Simulation summary

## missing O atom with H added, near the boundary of amorphous SiO2 on amorphous InGaZnO4 (model 2), within non-crystalline InGaZnO4, 6.6 Å from interface no. 1
TASK results
remark: one site in one model; shallow levels aren't counted; the passivant doesn't stay bonded at the defect; the defect moves or rebonds away from this site; its depth differs with its charge
stable charge across the gap of amorphous InGaZnO4: 3 e